First-principles data

yttrium copper selenide (Y₃CuSe₆) in P1̄, +1% uniaxial strain parallel to [001]; hybrid DFT (HSE06) (remark: doubtful); computed band gap 0.25 eV
C₂N₂ (ethanedinitrile) in Pbca, +2% biaxial strain parallel to (001); HSE06+D3; computed band gap 6.27 eV
KAlO₂ (potassium aluminate) in Pbca, -1.6% biaxial strain parallel to (001); DD-r2SCANH; computed band gap 8.34 eV
Ta-Pd-Sn compound Ta₆PdSn in P3; hybrid DFT (HSE06); computed band gap 0.00 eV
hafnium titanium platinum sulfide (HfTiPtS₆) in Cm, in the unit cell of HfZrPtS₆; HISS; computed band gap 1.90 eV
HfGe₃O₈ in Cc; hybrid DFT (HSE06); computed band gap 4.46 eV
PtS (platinum monosulfide) in P4₂/m, applied [100]–[001] shear of +2.25%; hybrid DFT (HSE06); computed band gap 1.26 eV; vs measured: unstrained PtS (P42/mmc): optical gap = 0.8 eV (298 K)
SiBi₄Te₇ in P3̄m1, under biaxial strain of +1.5% in the (0001) plane, other dimensions fixed; LC-ωPBE; computed band gap 4.63 eV
zinc aluminum selenide (Zn₃Al₂Se₆) in R3; GW (G0W0@r2SCAN); computed band gap 3.21 eV
Cr-Mo-Pt-Ni compound CrMoPt₂Ni₁₂ in Cmmm, applied [001]–[010] shear of +3%; DFT (r2SCAN); computed band gap 0.00 eV
Sc₂Se₃ (scandium(III) selenide) in Fddd, +3% uniaxial strain parallel to [001]; HSE12s; computed band gap 1.49 eV; vs measured: unstrained Sc2Se3 (Fddd): band gap = 2.13 eV
Cs₂GeCl₃Br in I4mm; evGW0@r2SCAN; computed band gap 3.02 eV